Computed values

Pb$_2$Au$_2$ScY (P3m1) was studied in PET-MAD-S 1.6 (machine-learned potential), where its bulk modulus equals 73 GPa.
Within MACE-MPA-0 (machine-learned potential), Cu$_2$SrSe$_4$ (I4$_1$/a) is found to have a lowest optical phonon at the zone centre (negative if imaginary) of 42.32 cm⁻¹.
Within HSE06, Pb$_4$ZnSe$_4$Te (I4mm) is found to have a calculated smallest direct gap of 1.035 eV.
Al$_3$Co$_2$Fe$_2$Si (P4/mmm) (uniaxial [001] strain of +2%) was studied in PBEsol (remark: doubtful), where its magnetic moment equals 0.11 μB per atom.
ZnMg$_4$SSe$_4$ (P1) (uniaxial [001] strain of -1%) was studied in HSE06, where its electron effective mass equals 0.20 electron masses.
Within SevenNet-0 (machine-learned potential), Cu$_3$PtMg$_4$ (P4/mmm) (remark: without LO-TO splitting) is found to have a highest zone-center phonon of 283 cm⁻¹.
Ag3Ni4Si (P4/mmm) (at 9 GPa) was studied in r2SCAN, where its volume equals 12.4 Å³ per atom.
Within PBEsol, MgLi$_2$SiTe$_4$ (I$\bar{4}$) is found to have a shear modulus (Hill average) of 9.36 GPa, a Young's modulus (Hill average) of 25.19 GPa, an elastic constant C11 of 36.35 GPa, an elastic constant C12 of 20.40 GPa and an elastic constant C13 of 24.58 GPa.